Computed values

half-Heusler BiNiSc(110) slab [No. 216], 10.9 Å thick film / r2SCAN meta-GGA / average nearest-neighbor distance 2.598 Å / separation of the film's two opposite outermost atomic planes 9.219 Å / shortest interatomic distance 2.425 Å
Fe2Ge(10-10) slab [No. 189], 17.1 Å thick film / r2SCAN meta-GGA / average nearest-neighbor distance 2.428 Å / separation of the film's two opposite outermost atomic planes 15.88 Å / shortest interatomic distance 2.331 Å
Nb8Ta, (100)-cut slab, t ≈ 10 Å, outermost Nb atoms replaced with Hf / GGA-PBEsol / average nearest-neighbor distance 2.823 Å / z_max − z_min of the atomic positions 8.250 Å / minimum distance d_min from a substitution site to any atom in the rest of the slab 2.843 Å
Rh3Ir(111) slab [No. 221], 10.9 Å thick film / r2SCAN meta-GGA / average nearest-neighbor distance 2.656 Å / separation of the film's two opposite outermost atomic planes 8.714 Å / shortest interatomic distance 2.644 Å
NiS2, (100) film, about 9 Å thick, with Te for the outermost S / GGA-PBEsol / average nearest-neighbor distance 2.207 Å / z_max − z_min of the atomic positions 9.185 Å / minimum distance d_min from a substitution site to any atom in the rest of the slab 2.451 Å
Ti3Zr2C2N3 [C2/m], (100) surface, 9.0 Å film / r2SCAN meta-GGA / average nearest-neighbor distance 2.068 Å / separation of the film's two opposite outermost atomic planes 7.808 Å / shortest interatomic distance 1.967 Å
brannerite (Ti2UO6), (110) surface plane, 13.7 Å thick film / GGA-PBEsol / average nearest-neighbor distance 1.906 Å / separation of the film's two opposite outermost atomic planes 12.79 Å / shortest interatomic distance 1.805 Å
Zn5Ti2Si(100) slab [No. 55], 5.5 Å thick film / GGA-PBEsol / average nearest-neighbor distance 2.500 Å / separation of the film's two opposite outermost atomic planes 4.744 Å / shortest interatomic distance 2.459 Å
Mo4VSi3, (101)-cut slab, approximately 11 Å thick, indexed in the ordered unit cell, with W on the outermost Mo sites / GGA-PBEsol / average nearest-neighbor distance 2.495 Å / z_max − z_min of the atomic positions 9.372 Å / minimum distance d_min from a substitution site to any atom in the rest of the slab 2.528 Å
MgSr2Sb2(100) slab [No. 36], 4.7 Å thick film / HSE06 hybrid DFT / average nearest-neighbor distance 2.947 Å / separation of the film's two opposite outermost atomic planes 2.605 Å / shortest interatomic distance 2.790 Å
Ag2PtMg6(10-10) slab [No. 164], 8.1 Å thick film / r2SCAN meta-GGA / average nearest-neighbor distance 2.717 Å / shortest interatomic distance 2.625 Å
NiPd(11-20) slab [No. 156], 7.9 Å thick film / GGA-PBEsol / average nearest-neighbor distance 2.423 Å / separation of the film's two opposite outermost atomic planes 6.757 Å / shortest interatomic distance 2.309 Å
TlScGeBr6(11-20) slab [No. 149], 7.0 Å thick film / HSE06 hybrid DFT / average nearest-neighbor distance 2.601 Å / separation of the film's two opposite outermost atomic planes 6.216 Å / shortest interatomic distance 2.446 Å
BaZn2AsSb [P4/nmm], (100) surface, 9.7 Å film / r2SCAN meta-GGA / average nearest-neighbor distance 2.786 Å / separation of the film's two opposite outermost atomic planes 7.545 Å / shortest interatomic distance 2.557 Å
RhMnHf2(110) slab [No. 123], 4.5 Å thick film / GGA-PBEsol / average nearest-neighbor distance 2.549 Å / separation of the film's two opposite outermost atomic planes 2.396 Å / shortest interatomic distance 2.514 Å
SnCoHf2(100) slab [No. 11], 10.9 Å thick film / r2SCAN meta-GGA / average nearest-neighbor distance 2.591 Å / separation of the film's two opposite outermost atomic planes 9.927 Å / shortest interatomic distance 2.516 Å
InNiSc2(110) slab [No. 123], 11.2 Å thick film / r2SCAN meta-GGA / average nearest-neighbor distance 2.731 Å / separation of the film's two opposite outermost atomic planes 9.299 Å / shortest interatomic distance 2.473 Å
CuNiTe, (001)-cut slab, approximately 12 Å thick, indexed in the ordered unit cell, with Ag on the outermost Cu sites / GGA-PBEsol / average nearest-neighbor distance 2.574 Å / z_max − z_min of the atomic positions 9.278 Å / minimum distance d_min from a substitution site to any atom in the rest of the slab 2.682 Å
Rh5NbMg4(101) slab [No. 123], 12.2 Å thick film / r2SCAN meta-GGA / average nearest-neighbor distance 2.612 Å / separation of the film's two opposite outermost atomic planes 11.37 Å / shortest interatomic distance 2.447 Å
Ni6W7(10-11) slab [No. 166], 4.1 Å thick film / r2SCAN meta-GGA / average nearest-neighbor distance 2.442 Å / separation of the film's two opposite outermost atomic planes 3.301 Å / shortest interatomic distance 2.348 Å
InSbTe2(11-20) slab [No. 160], 10.7 Å thick film / GGA-PBEsol / average nearest-neighbor distance 2.937 Å / separation of the film's two opposite outermost atomic planes 8.702 Å / shortest interatomic distance 2.868 Å
Al5Ni, (110)-cut slab, t ≈ 8 Å, outermost Al atoms replaced with Co / GGA-PBEsol / average nearest-neighbor distance 2.308 Å / z_max − z_min of the atomic positions 5.573 Å / minimum distance d_min from a substitution site to any atom in the rest of the slab 2.267 Å
PdAsS(001) slab [No. 198], 8.9 Å thick film / r2SCAN meta-GGA / average nearest-neighbor distance 2.327 Å / separation of the film's two opposite outermost atomic planes 7.357 Å / shortest interatomic distance 2.230 Å
Hf3Te2 [No. 139], nanosheet, 2L / r²SCAN+D3(BJ) / average nearest-neighbor distance 2.938 Å / z_max − z_min of the atomic positions 15.16 Å / average interlayer spacing 9.095 Å